First-principles data

Hg2SiTe4 [I-4], Al substituting for Si, 1 in 5 / GGA-PBEsol / theoretical maximum bandgap in the neighbourhood of the Fermi energy 0.540 eV / theoretical gap between the highest occupied and lowest unoccupied levels 0.000 eV
chalcopyrite AlAgSe2 [I-42d], Ga_Ag, site fraction 1/8 / HSE / theoretical maximum bandgap in the neighbourhood of the Fermi energy 0.843 eV / theoretical gap between the highest occupied and lowest unoccupied levels 0.843 eV [experimental value: undoped AlAgSe2 (chalcopyrite, I-42d): band gap = 2.55 eV]
CuBC4N4 [P-43m] / r²SCAN+D3(BJ) / theoretical maximum bandgap in the neighbourhood of the Fermi energy 3.475 eV / theoretical gap between the highest occupied and lowest unoccupied levels 3.475 eV
Ga2Mg3GeO8 [Cm], v_Ga^{×} (site 1 of 2), 28-atom supercell / vdW-DF-cx / theoretical maximum bandgap in the neighbourhood of the Fermi energy 1.967 eV / theoretical gap between the highest occupied and lowest unoccupied levels 0.000 eV
ordered CdS0.125Te0.875 [Amm2], S_Te^{×} (site 2 of 4), 32-atom supercell / MN12-SX / theoretical maximum bandgap in the neighbourhood of the Fermi energy 1.059 eV / theoretical gap between the highest occupied and lowest unoccupied levels 1.059 eV
WMnO4 [Cmcm], H_i^{×}, 36-atom supercell / r²SCAN (remark: not the ground state) / theoretical maximum bandgap in the neighbourhood of the Fermi energy 1.157 eV / theoretical gap between the highest occupied and lowest unoccupied levels 1.157 eV
ordered TiPtGe0.6Si0.4 [Cm], Pb_Si (site 2 of 2), site fraction 1/6 / HSE / theoretical maximum bandgap in the neighbourhood of the Fermi energy 1.639 eV / theoretical gap between the highest occupied and lowest unoccupied levels 1.639 eV
Ba4PBiO [I4mm], Bi_P^{×}, 35-atom supercell / mBEEF / theoretical maximum bandgap in the neighbourhood of the Fermi energy 0.985 eV / theoretical gap between the highest occupied and lowest unoccupied levels 0.985 eV
ScGaAl4N6 [P3m1], O substituting for N (site 2 of 6), 1 in 24 / LDA (remark: doubtful: the moment doesn't fit the electron count, so bands are partly filled on this k-mesh) / theoretical maximum bandgap in the neighbourhood of the Fermi energy 2.742 eV / theoretical gap between the highest occupied and lowest unoccupied levels 0.000 eV
Ni3Se4O10Cl2 [C2/m], Ga_Se, site fraction 1/8 / r²SCAN (remark: not the ground state) / theoretical maximum bandgap in the neighbourhood of the Fermi energy 1.611 eV / theoretical gap between the highest occupied and lowest unoccupied levels 0.146 eV
Ga7As4Sb3 [P1] / HSE / theoretical maximum bandgap in the neighbourhood of the Fermi energy 0.607 eV / theoretical gap between the highest occupied and lowest unoccupied levels 0.607 eV
RuTiO3 [P21/m], Sn_Ti, site fraction 1/8 / HSE12 / theoretical maximum bandgap in the neighbourhood of the Fermi energy 2.537 eV / theoretical gap between the highest occupied and lowest unoccupied levels 2.537 eV
MnTl2MgF6 [Fm-3m], O_F, site fraction 1/18 / GGA-PBEsol / theoretical maximum bandgap in the neighbourhood of the Fermi energy 0.854 eV / theoretical gap between the highest occupied and lowest unoccupied levels 0.696 eV
ε-FeSi [P213] / MS0 / theoretical maximum bandgap in the neighbourhood of the Fermi energy 0.794 eV / theoretical gap between the highest occupied and lowest unoccupied levels 0.794 eV [experimental value: band gap = 0.05 eV (B20 (ε))]
AlGaInP3 [Pm] / r²SCAN / theoretical maximum bandgap in the neighbourhood of the Fermi energy 1.782 eV / theoretical gap between the highest occupied and lowest unoccupied levels 1.782 eV
C40 MoSi2, Ti_Si, site fraction 1/18 / HSE (remark: doubtful: the cell isn't fully relaxed) / theoretical maximum bandgap in the neighbourhood of the Fermi energy 0.271 eV / theoretical gap between the highest occupied and lowest unoccupied levels 0.271 eV
TiCaN2 [Pmmn], Se_N (6-fold site), site fraction 1/16 / GGA-PBEsol / theoretical maximum bandgap in the neighbourhood of the Fermi energy 0.553 eV / theoretical gap between the highest occupied and lowest unoccupied levels 0.000 eV
Al2Sc6PO11 [P1], dopant pair: middle / HSE / theoretical maximum bandgap in the neighbourhood of the Fermi energy 2.733 eV / theoretical gap between the highest occupied and lowest unoccupied levels 2.733 eV / pairwise interaction energy ΔE_int (positive = repulsive) -3.422 eV
BiCa2Na3O6 [Fddd] / GGA-PBEsol / theoretical maximum bandgap in the neighbourhood of the Fermi energy 3.111 eV / theoretical gap between the highest occupied and lowest unoccupied levels 1.731 eV
NbLaBa2O6 [C2/m], Te_Nb, site fraction 1/4 / GGA-PBEsol / theoretical maximum bandgap in the neighbourhood of the Fermi energy 2.113 eV / theoretical gap between the highest occupied and lowest unoccupied levels 0.000 eV
MnCa5Se6 [C2/m], Br_Se (site 2 of 2), site fraction 1/18 / r²SCAN0 (remark: doubtful: the k-mesh, or the interpolation on it, may be too coarse) / theoretical maximum bandgap in the neighbourhood of the Fermi energy 3.190 eV
W2BiAgO8 [I-4], H_i^{×}, 24-atom supercell / DD-RSH-CAM (remark: doubtful) / theoretical maximum bandgap in the neighbourhood of the Fermi energy 2.559 eV
Cr5TlSe8 [P-1], Ti_Cr (site 1 of 3), site fraction 1/10 / r²SCAN / theoretical maximum bandgap in the neighbourhood of the Fermi energy 0.217 eV / theoretical gap between the highest occupied and lowest unoccupied levels 0.022 eV
ZnNaAsO4 [I-4], Sb_Zn, site fraction 1/5 / LDA / theoretical maximum bandgap in the neighbourhood of the Fermi energy 1.249 eV / theoretical gap between the highest occupied and lowest unoccupied levels 0.353 eV